Simulation summary

monoclinic hafnium oxide (P2<sub>1</sub>/c), Hf-site Ti neighboring Hf-site Ba, charge -3, spin 1/2, about C1 symmetry, nucleus: Hf with 7 O at 2.03 to 2.26 Å, 3.34 Å from the atom with the most spin | PBEsol on HSE06 geometries (remark: hardly checked against measurements for such a metal; the isotropic part lacks core polarization) | isotropic ¹⁷⁷Hf hyperfine coupling a: 5.38 MHz | axial ¹⁷⁷Hf hyperfine coupling b (A∥ = a + 2b): 0.55 MHz
bare anatase TiO2(101), surface Ti atom (bonded to 5 O, and to Cl of the adsorbate; 0.8 Å below the adsorbate-free surface's top heavy atom; one of 3 alike) beside intact adsorbed HfCl4, coverage 0.86 per nm² | r2SCAN on r2SCAN+rVV10 geometries (remark: less sure, as electrons probably drifted into a level that the hole pulls down) | Bader charge of Ti (with the core hole, counting its charge): 2.05 e
reaction Ir(C2H4)2(Cp)* → Ir(C2H4)(Cp)* + C2H4* on Ir(111) precovered with 5.6 CO per nm², surface cell area 1.61 nm² | harmonic transition-state theory on r2SCAN+rVV10//rev-vdW-DF2 (remark: the same calculation in rev-vdW-DF2 missed its lab check on clean surfaces' barriers; DFT didn't follow the whole path; may be too fast, as any rise to the separated fragments isn't counted) | log10 of the forward rate constant in s⁻¹ (200 °C): -1.0 | log10 of the forward rate constant in s⁻¹ (300 °C): 1.2 | log10 of the forward rate constant in s⁻¹ (400 °C): 2.8 | log10 of the reaction probability per collision from the gas (300 °C, if the layer doesn't block it): -6.6
Al<sub>0.75</sub>Sc<sub>0.25</sub>N:Hf with compensating cation vacancies, layered hexagonal with the layers fixed flat, cation-site fractions 6.25% Hf and 2.08% vacant, ε<sub>xx</sub> = ε<sub>yy</sub> = -1% referred to the wurtzite phase's (0001) plane, one SQS realization, Al<sub>32</sub>Sc<sub>12</sub>Hf<sub>3</sub>N<sub>48</sub> | HSE06 on r2SCAN+rVV10 geometries (remark: not checked against measurements) | energy relative to the wurtzite film: 253.4 meV per formula unit
amorphous gallium zinc oxide with an atomic Ga:Zn ratio of 2:1, Ga atom (bonded to 6 O; to 5 O without the defect; 2.70 Å from the defect) at an O vacancy holding two H (charge +2; as one H on metal and a hydroxyl; the missing O was bonded to 2 Ga and 1 Zn; nearest metals Ga at 1.7 Å, Zn at 2.0 Å, Ga at 2.5 Å, Zn at 2.9 Å and Ga at 3.1 Å) | HSE06 on r2SCAN geometries (remark: such values missed their lab check; a learned potential made the glass; includes a lasting rearrangement of the glass) | quadrupole coupling C_Q of ⁷¹Ga: -12.7 MHz
clean InAs(001)-(2×4)β2, reaction P2(g) → P2* (adsorption of a growth species), 2.96 nm² surface cell | rev-vdW-DF2//r2SCAN+rVV10 (remark: not checked against measurements) | adsorption energy (negative if bound): -0.92 eV
bare NiAl(110), C atom (in a molecule with no bond to the surface; bonded to 3 H and C) of intact adsorbed Pt(MeCp)Me3, coverage 1.08 per nm² | r2SCAN on r2SCAN+rVV10 geometries | Bader charge of C (ground state): 0.01 e | Bader charge of C (with the core hole, counting its charge): -1.16 e | adsorbate's gain of Bader electrons with the core hole (which overstates the charge transfer): 0.31
the aqueous cleavage of the Si-O bond of Si(OH)2-O in the ring Si(OH)2O(SiH2O)2 (a cluster model of strained SiO2) by two HF, 3 further explicit waters, etchant at 1 mol/L, its parts already together, associative path | ωB97M-V/SMD//B3LYP-D4 (remark: this method missed its lab check) | electronic energy of the reactant complex relative to the separated reactants: -36.1 kJ/mol | electronic energy of the first transition state relative to the separated reactants (Si-F forms): -14.1 kJ/mol | electronic energy of the intermediate relative to the separated reactants (adduct): -25.9 kJ/mol | electronic energy of the second transition state relative to the separated reactants (Si-O breaks and 3 H transfers): -11.5 kJ/mol | electronic energy of the product complex relative to the separated reactants: -65.9 kJ/mol
otherwise clean InSb(110), reaction H* + H* → H2(g) (recombinative desorption) at two bonded surface atoms (In-H and Sb-H), 1.80 nm² cell | ωB97M-V//r2SCAN+rVV10 (remark: r2SCAN+rVV10 missed its lab check on barriers) | activation barrier: 1.46 eV | reverse barrier (from the adsorbed products): 1.74 eV
gallium nitride (GaN), Ga-site Li neighboring Ga-site In, charge 0, spin 1, about C1 symmetry, nucleus: Ga with 4 N at 1.92 to 1.95 Å, 1.95 Å from the atom with the most spin | HSE (remark: the isotropic part lacks core polarization) | principal ⁶⁹Ga hyperfine value (smallest in size): -50.9 MHz | principal ⁶⁹Ga hyperfine value (middle in size): -53.0 MHz | principal ⁶⁹Ga hyperfine value (largest in size): -53.8 MHz
α-cristobalite SiO2(101) with 4.9 single silanols per nm², C atom (in C4H10BO2; bonded to 3 H and C; one of 2 alike) of the adsorbed product of the step O-H* + B(OEt)3 → O-B(OEt)2* + EtOH, coverage 0.61 per nm² | r2SCAN ΔSCF on r2SCAN+rVV10 geometries (remark: not checked against measurements; the product may have lower forms) | core-level C 1s binding-energy shift (relative to C bonded to 3 H and C in gaseous B(OEt)3): -0.20 eV | initial-state part of the C 1s shift (relative to C bonded to 3 H and C in gaseous B(OEt)3): 0.42 eV | final-state (screening) part of the C 1s shift (relative to C bonded to 3 H and C in gaseous B(OEt)3): -0.62 eV
product complex of the gas-phase ligand exchange MoOF4 + Al(N(CH3)2)3 → MoO(N(CH3)2)F3 + Al(N(CH3)2)2F, singlet state | PBE0-D3(BJ)//ωB97X-D3(BJ) (remark: not checked against measurements) | enthalpy at 298 K relative to the separated reactants: -209.7 kJ/mol
clean ruthenium (0001) surface, ordered monolayer of the thiol C6H6S (R-SH → RS* + ½ H2, R = phenyl) | rev-vdW-DF2 (remark: not checked against measurements; a small difference, which magnifies errors; at one density or more, a ring has leant over, and binds through its carbons) | reaction energy per added molecule (on going from 3.17 to 3.97 per nm², negative if favourable): -1.9 eV | reaction energy per added molecule (on going from 3.97 to 4.54 per nm², negative if favourable): -1.4 eV
cubic tungsten mononitride (WN) (Pm-3m), one B atom captured by the W monovacancy, 3-fold N-coordinated B, relative to the defect-free host, chemical potentials of α-rhombohedral B and pure W | PBEsol on rescaled r2SCAN geometries (remark: not checked against measurements) | solution energy (without zero-point energy): 3.35 eV
amorphous gallium zinc oxide with an atomic Ga:Zn ratio of 5:1, Ga atom (with a share of the trapped electrons; neighbours O at 1.86, 1.93 and 1.93 Å; nearest metal Ga at 2.46 Å; 1.7 Å from the defect) at an O vacancy with one H 2.1 Å away (charge -1; as H on metal; the missing O was bonded to 3 Ga; the metals nearest to the vacant site are Ga at 1.5 Å, Ga at 1.7 Å, Ga at 2.5 Å, Ga at 3.5 Å and Zn at 3.5 Å) | HSE06 ΔSCF on r2SCAN geometries (remark: not checked against measurements; a learned potential made the glass; metals trap two of the electrons; without the cell's charged background, about 0.2 eV higher per unit of positive charge) | core-level Ga 2p binding-energy shift (relative to its element's mean in the defect-free film): -0.77 eV
single Ni atom adsorbed on the Au(111) surface at a biaxial tensile strain of 1.5% | r2SCAN+rVV10 (remark: this method missed its lab check on metal adatoms) | adsorption energy from the free atom (negative if bound): -3.123 eV
hydroxylated α-phase Al<sub>2</sub>O<sub>3</sub>(0001) at 15.3 bridging OH per nm², reaction O-H* + Sn(tBu)(NMe2)3 → O-Sn(tBu)(NMe2)2* + HNMe2 (first ligand exchange), 1.37 nm² supercell | r2SCAN+rVV10 (remark: not checked against measurements) | adsorption energy before reaction (negative if bound): -1.17 eV | reaction energy (from the separated reactants to the separated products, at the best site found): -1.38 eV | reaction energy (from the separated reactants to the adsorbed products, before desorption): -0.27 eV
a 6-atom Mn cluster on β-Si3N4(10-10) with 4.5 NH2 and 4.5 NH per nm², lowest form found, unreacted with the surface | r2SCAN+rVV10 (remark: this method missed its lab check; includes a change of depth between the clusters; its magnetic state differs between methods) | energy to split into adsorbed clusters of 4 and 2 atoms: 2.64 eV
Tm-doped polar orthorhombic HfO<sub>2</sub> (Pca2₁) with Tm on 6.25% of cation sites and charge-compensating vacancies on 1.56% of O sites, 0 GPa, Hf<sub>30</sub>Tm<sub>2</sub>O<sub>63</sub> quasirandom supercell, single configuration | r2SCAN+rVV10 | effective coordination number of Tm: 6.3 | mean bond length of Tm: 2.235 Å | effective coordination number of Hf: 6.7 | mean bond length of Hf: 2.129 Å | effective coordination number of O: 3.4 | mean bond length of O: 2.132 Å
excess Ni atom in non-crystalline As<sub>2</sub>Se<sub>3</sub>, q = 0, average of the lowest-energy sites of the cells | r²SCAN (remark: a learned potential made the glass; the guest binds to a flaw of the glass in some cells) | Bader charge of Ni: 0.25 e | net spin moment: 0.0 μB
amorphous indium gallium oxide with an atomic In:Ga ratio of 1:2, In atom (bonded to 4 O and 1 H; to 5 O without the defect; 1.95 Å from the defect) at an O vacancy holding one H (charge +1; as H on metal; the missing O was bonded to 1 In and 2 Ga; nearest metals Ga at 1.7 Å, In at 2.2 Å, Ga at 2.4 Å, In at 3.2 Å and Ga at 3.6 Å) | r²SCAN (remark: such values missed their lab check, which had only other elements; a learned potential made the glass) | quadrupole coupling C_Q of ¹¹⁵In: -94 MHz | field-gradient asymmetry η: 0.39
hydroxylated wurtzite ZnO(10-10), with 3.0 terminal OH, 3.0 bridging OH and 3.0 H2O per nm², etch step *Zn + *OH + HBr(g) → *Zn-Br + H2O(g) (HBr turning OH into H2O), 1.34 nm² surface cell | r2SCAN+rVV10 (remark: not checked against measurements) | reaction energy (from the separated reactants to the separated products): -1.04 eV | reaction energy (from the separated reactants to the adsorbed products, before desorption): -1.60 eV | desorption energy of the gaseous product: 0.56 eV
hydroxylated m-ZrO<sub>2</sub>(-111) at a bridging OH coverage of 4.5 nm⁻², Cl atom (in HCl; bonded to H, and to Zr of the surface; accepting an H bond from O, donating an H bond to O) of reacted SOCl2 (split into OS (on O and Zr), HCl (with H from the slab, on Zr) and Cl (on Zr)), θ = 0.75 nm⁻² | PBEsol ΔSCF on r2SCAN+rVV10 geometries (remark: its lab check passed, but had no case like this; other products may be lower) | core-level Cl 2p3/2 binding energy (from the vacuum level of the adsorbate-free surface, calibrated to one measured line): 204.88 eV
cubic indium oxide, In monovacancy neighboring In-site Ti, In sites: CN = 6 to O, d<sub>avg</sub> = 2.18 Å, and CN = 6 to O, d<sub>avg</sub> = 2.19 Å, M = 2 μB (q = +2), 1 μB (q = +1) | HISS (remark: the same atoms are lower as another defect; such values missed their lab check) | emission width at 0 K (electron capture at charge +2): 0.50 eV
aluminum nitride (AlN), Al-site Y neighboring Al-site Si, charge -1, C1 symmetry, atom: the defect's Si, with 4 N and 1 Al as neighbours | RPBE at r2SCAN's lattice | single-atom (Einstein) wavenumber (stiffest axis, with all other atoms held): 508 cm-1
surface reaction Rh(CH<sub>2</sub>CHCH<sub>2</sub>)(CO)<sub>2</sub>(ads) → Rh(CH<sub>2</sub>CHCH)(CO)<sub>2</sub>(ads) + H(ads) on Al/Rh-terminated RhAl(110) initially covered with CH<sub>3</sub>CH(CH<sub>2</sub>)CH<sub>3</sub> at 2.0 per nm², surface cell area 1.01 nm² | harmonic transition-state theory on optB88-vdW//rev-vdW-DF2 (remark: the same calculation in rev-vdW-DF2 missed its lab check on clean surfaces' barriers; the layer rearranges into a higher form than its reference, and a lower one may exist; the barrier may be too high, as the path starts above the reactants' lowest state; may be too fast, as any rise to the separated fragments isn't counted) | log10 of the forward rate constant in s⁻¹ (200 °C): 3.6 | log10 of the forward rate constant in s⁻¹ (300 °C): 5.4 | log10 of the forward rate constant in s⁻¹ (400 °C): 6.6
reaction Rh(hfac)(CO)2* → Rh(hfac)(CO)* + CO* on Rh(211) precovered with 5.6 CO per nm², 1.78 nm² cell, hfac: hexafluoroacetylacetonate | r2SCAN+rVV10//rev-vdW-DF2 (remark: the same calculation in rev-vdW-DF2 missed its lab check on clean surfaces' barriers; the slab's lower magnetic state isn't used) | activation barrier from the adsorbed reactant: 0.04 eV | energy of the transition state relative to the gas-phase reactant: -3.28 eV
amorphous In-Ga-Zn-O (In:Ga:Zn = 2:3:1), O atom (bonded to 2 In and 1 Ga; 2.46 Å from the defect) at an O vacancy holding one H (charge -1; as H on metal; the missing O was bonded to 3 In and 1 Ga; nearest metals Ga at 2.0 Å, In at 2.3 Å, In at 2.3 Å, In at 2.4 Å and Ga at 2.8 Å) | r²SCAN (remark: such values missed their lab check; a learned potential made the glass; it may ionize in a larger cell; metals trap two of the electrons, and in HSE06 such forms are almost never as stable as charge +1; includes a lasting rearrangement of the glass; the sign means little, as η is near 1) | quadrupole coupling C_Q of ¹⁷O: 2.26 MHz | field-gradient asymmetry η: 0.96
niobium (Nb), S on a lattice site | RPBE (remark: the same calculation in PBEsol missed its lab check) | relaxation volume: -3.7 Å³ | slope of the formation energy with tensile biaxial strain in the (110) plane (minimum over orientations): -20 meV/% | slope of the formation energy with tensile biaxial strain in the (110) plane (maximum over orientations): 60 meV/% | slope of the formation energy with tensile strain under uniaxial stress along [100]: 11 meV/%
aluminum antimonide (AlSb), Al-site Au | DD-RSH-CAM (remark: this charge state isn't settled) | distance from the Au atom to its nearest neighbour, Sb (charge +1): 2.66 Å | displacement of the Au atom from the lattice site (charge +1): 0.10 Å
gas-phase dissociative electron attachment e⁻ + AsCl2(OiPr) → AsCl2⁻ + OiPr | PBE0-D3(BJ)//ωB97X-D3(BJ) (remark: not checked against measurements; a ground state's spin is unsure) | thermochemical threshold energy at 0 K: 1.44 eV
a single Co adatom on Co(0001) with Sb in a quarter of its top layer | RPBE (remark: the same calculation in r2SCAN+rVV10 missed its lab check on metal adatoms; the adatom is metastable, as it's lower once it enters or rearranges the surface; the added element's arrangement is assumed) | adsorption energy from the free atom (negative if bound): -2.943 eV